Computed values

Formula & Space group & Theory & Result & observed \\
\hline
H1 I1 Li2 O1 & Pnma & r2SCAN + SOC & r2SCAN E$_g$ w/ SOC 4.74 eV & - \\
Ag2 S1 & Cmcm & r2SCAN shifted to the HSE06 gap & real part of the refractive index for E ∥ a at 589 nm 3.29; refractive index n along [010] at λ = 589 nm 3.13; refractive index n$_c$ at 589 nm 2.89 & Ag2 S1 (P21/c): refractive index 3.55 (at 589 nm), refractive index 3.55 (at 589 nm, only one index listed) \\
Tl2ZrCl5F & I4mm & r2SCAN+rVV10 & electron effective mass m* 1.80 m_e & - \\
Cd2 Cl7 Li3 & Cmc2$_1$ & DFT-r2SCAN & mean Bader charge on lithium atoms 0.92 e; mean Bader charge on cadmium atoms 1.24 e; mean Bader charge on chlorine atoms -0.75 e & - \\
Ge6 Mg4 Rh7 & Im-3m & DFT-r2SCAN & plasma frequency ω$_p$ 3.39 eV; Fermi velocity v$_F$ (rms) 4.08 ×10⁵ m/s; ρ$_0$ × λ 18.2 ×10⁻¹⁶ Ω m² & - \\
CuReF6 & Cc & DFT-r2SCAN & E$_{hull}$ 0.0 meV per atom; crystal binding energy relative to isolated atoms 4.23 eV/atom; density 6.02 g cm⁻³; ΔE$_f$ with SOC -2.130 eV/atom & - \\
Br1 H8 N3 Zn1 & P2$_1$/c & r2SCAN+rVV10 & electron effective mass m$_e$* along the b direction 0.39 m_e; conduction-band effective mass at 7° from the c axis 0.41 m_e; electron effective mass at 7° from the normal to the bc plane 0.42 m_e & - \\
Al4 Fe1 Pt2 & R-3m & r2SCAN + SOC & magnetocrystalline anisotropy constant 3.35 MJ/m³; magnetocrystalline anisotropy (MCA) 2.2 meV per magnetic atom & - \\
RbAsF6 & R-3 & r2SCAN shifted to the HSE06 gap & static refractive index n(0) 1.41; ε$_∞$ 2.00; refractive index at a wavelength of 589 nm 1.42; Δn(λ → ∞) 0.007; birefringence value (Δn) at λ = 589 nm 0.007; Abbe no. 110 & - \\
Hf4 P1 S5 & C2/m & DFT-r2SCAN & incompressibility 83 GPa & - \\
Cu1 Pd3 Ti1 & Cmcm & DFT-r2SCAN & rigidity modulus 70.6 GPa; Young's modulus of elasticity 187 GPa; Poisson ratio (ν) 0.33; density 10 g cm⁻³; bulk modulus 181 GPa; universal anisotropy factor A$_U$ 0.70 & - \\
Ga3 Mn1 Pt4 Y2 & P-4m2 & DFT-r2SCAN & magnitude of m$_s$(Mn) with SOC 3.90 μB & - \\
Ca2 Cu3 Ga5 & P-4m2 & DFT-r2SCAN & V$_{zz}$ at the Ca nucleus -0.72 ×10²¹ V/m²; EFG asymmetry (Ca) 0.60; absolute value of eQV_zz/h at the calcium nucleus 0.708 MHz; frequency of the uppermost Ca NQR line 0.146 MHz & - \\
Cl4 Hg1 Sn1 & C2/c & r2SCAN+rVV10 & atomic volume 28.2 Å^3/atom & - \\
C$_{10}$H$_{12}$As$_2$Cl$_4$O$_2$S$_2$ & P2$_1$/c & r2SCAN+rVV10 & average Bader volume of C 9.1 Å³; average Bader volume of H 6.2 Å³; average Bader volume of As 19.1 Å³; average Bader volume of O 12.2 Å³; average Bader volume of S 28.3 Å³; average Bader volume of Cl 31.3 Å³ & - \\
Cu1 F5 Sr1 & C2/c & DFT-r2SCAN & largest sphere-integrated spin magnetic moment 1.19 μB; avg. spin splitting (VBM − 1 eV to VBM) 0.022 eV; average spin splitting in the lowest 1 eV of unoccupied states 0.002 eV; energy difference E$_{non}$-AM − E$_{AM}$ between the most stable non-altermagnetic and altermagnetic orders 0.0 meV per magnetic atom & - \\